As measured, BaTiO3 (P4mm) has a shear modulus of 38 GPa (ceramic, 298 K, about 99% dense, ultrasonic) and a Young's modulus of 110 GPa (ceramic, poled).
Task: estimate the DFT-r2SCAN result for hexagonal barium metatitanate (P6_3/mmc, hexagonal).
Answer: shear elastic modulus 85 GPa and Young's modulus E 216 GPa